{"formula": "erbium silver tungsten oxide (ErAgW2O8)", "sg": "C2/m", "case": "neutral oxygen-site vacancy (V_O) (site 1 of 5), 24-atom cell, chemical potentials of the pure elements", "xc": "DFT-PBEsol", "formation energy E_f [eV]": 3.95}
{"formula": "intermetallic TiNbMo2", "sg": "Fm-3m", "case": "neutral titanium-site vacancy (V_Ti), 32-atom cell, chemical potentials of the pure elements", "xc": "SG4", "remark": "doubtful: it includes the strain energy of another functional's geometry", "formation energy E_f [eV]": 4.02}
{"formula": "intermetallic Mg2Sc3Ag", "sg": "P4/mmm", "case": "neutral hydrogen interstitial defect (H_i), 24-atom cell, chemical potentials of the pure elements", "xc": "DFT-r2SCAN", "formation energy E_f [eV]": -0.40}
{"formula": "cobalt nickel phosphide (Co3NiP4)", "sg": "Pm", "case": "neutral phosphorus-site vacancy (V_P) (next to 4 Co and 2 Ni), 32-atom cell, chemical potentials of the pure elements", "xc": "DFT-PBEsol", "formation energy E_f [eV]": 0.94}